| Formula | Space group | Case | Functional | Result |
|---|---|---|---|---|
| Ce3TiO8 | C2/m | - | r²SCAN | energy of formation -3.45 eV per atom |
| Ru3Al | Fm-3m | - | LDA | elastic constant C44 99.29 GPa; Poisson's ratio (Hill average) 0.440 |
| SiGeF8 | C2/m | - | PET-MAD-S 1.6+D3(BJ) (machine-learned potential) | energy of formation -2.89 eV per atom |
| CuAu-I InAlAs2 | - | - | GGA-PBEsol | volume 25.4 Å³ per atom |
| AgCuSnBi | P3m1 | - | PET-OMat-S (machine-learned potential) | bulk modulus 55 GPa |
| ScPb2SbO6 | P4/mmm | -3% uniaxial strain along [110] | HSE | computed smallest direct gap 3.179 eV |
| FeCoB | Pbcm | -0.75% uniaxial strain along [001] | MACE-MPA-0 (machine-learned potential) | volume 8.7 Å³ per atom |
| GaAl2P2Sb | P3m1 | - | r²SCAN | volume 23.2 Å³ per atom |
| Ga5As2Sb3 | R3m | +3% uniaxial strain parallel to [0001] | PET-OMAD-S (machine-learned potential) | energy relative to the unstrained cell 6.818 meV/atom; uniaxial stress, positive in tension 2.753 GPa |
| SiGe | Cm | - | PET-OMat-S (machine-learned potential) | energy of formation 0.02 eV per atom |
| SnSi | P21 | - | r²SCAN | shear modulus (Hill average) 41.55 GPa; Young's modulus (Hill average) 99.14 GPa; Poisson's ratio (Hill average) 0.193; Vickers hardness (empirical estimate) 6.275 GPa; longitudinal speed of sound in a polycrystal 4.658 km/s |
| Pd2GeSi | P21/m | under biaxial strain of +0.75% in the (010) plane | GGA-PBEsol | lattice constant a 5.678 Å; lattice constant b 3.451 Å; lattice constant c 6.219 Å; density 8.546 g/cm³; mean distance to the nearest neighbour 2.454 Å; shortest distance from Ge to its first shell of neighbours 2.506 Å |
| VHfCN | I-4m2 | - | SevenNet-0 (machine-learned potential) | energy of formation -0.99 eV per atom |
| BaFe2HfO6 | P4/mmm | - | r²SCAN | density of states within about 0.2 eV of the Fermi level 0.418 states/eV per atom; spin polarisation near the Fermi level -46.33 %; largest spin moment on one atom 2.690 μB |
| HfZrO4 | Cmmm | 8 GPa | GW (G₀W₀@LDA) | computed band gap 5.59 eV |
| MoS2 | - | two-dimensional crystal, constrained to the MoSe2 lattice | GGA-PBE | electron affinity 4.90 eV |